Calculated properties

thermal atomic layer deposition of iridium on Ir(211) from alternating pulses of Ir(hfac)(CO)₂ and NH₃, doses: 10 Pa for 2 s then 100 Pa for 10 s, with 5 s purges, hfac: hexafluoroacetylacetonate by a mean-field microkinetic model on optB88-vdW//rev-vdW-DF2 (worse than guessing on published processes) (remark: this model missed its lab check; every site acts as a step edge in the model; the precursor already loosens a ligand as it lands; the model has no sink for the precursor's carbon, so any that stays limits growth; self-limited growth, with solid C favoured) → net Ir growth per cycle (200 °C) 0.31 atoms/nm²